First-principles data

- monoclinic ordered Si$_{0.5}$Ge$_{2.5}$N$_{4}$ (space group Pm), +1.2% biaxial strain in the (001) plane: LDA hole mass (harmonic mean over directions) 1.415 m_e
- rhombohedral ScBiFe$_{2}$O$_{6}$ (space group R3): PET-OMat-S (machine-learned potential) elastic constant C44 60.81 GPa, Poisson's ratio (Hill average) 0.301, longitudinal speed of sound in a polycrystal 5.915 km/s, transverse speed of sound in a polycrystal 3.158 km/s, elastic Debye temperature 457.5 K
- tetragonal ordered Rb$_{0.6}$Na$_{0.4}$Br (space group I4/mmm), on the lattice of K3Na2Br5: PET-MAD-S 1.6 (machine-learned potential) (remark: without LO-TO splitting) highest zone-center phonon 176 cm-1
- CsCl-type ScCu: LDA elastic constant C44 53.88 GPa, Poisson's ratio (Hill average) 0.317, longitudinal speed of sound in a polycrystal 5.417 km/s, transverse speed of sound in a polycrystal 2.803 km/s, elastic Debye temperature 371.0 K
- RuHfSr2O6 (space group P4/mbm): LDA volume 12.2 Å³/atom
- body-centered cubic Au: PBEsol density 18.84 g/cm³, mean distance to the nearest neighbour 2.825 Å, lattice constant a 3.262 Å, mean distance from the Au site to its 8 nearest neighbours 2.825 Å [observed: Au (ccp, Fm-3m): density 19.32 g/cm³ (293 K)]
- monoclinic ZrSe$_{2}$ (space group P2$_{1}$/c): PBEsol mean distance from the Se site to its first shell of neighbours 2.727 Å
- hexagonal NaPt$_{3}$B (space group P6/mmm): PBE density of states within about 0.2 eV of the Fermi level 0.304 states/eV per atom
- CsLaCl4 (space group R-3m), at 3 GPa: WC volume 29.7 Å³/atom
- monoclinic Sn$_{2}$LiAg$_{3}$H$_{4}$ (space group C2): PET-OMat-S (machine-learned potential) formation energy 0.23 eV/atom
- hexagonal Ir$_{2}$Si (space group P6$_{3}$/mmc), at 20 GPa: LDA volume 12.6 Å³/atom
- trigonal CdSnSeTe (space group P3m1): r2SCAN calculated band gap 0.00 eV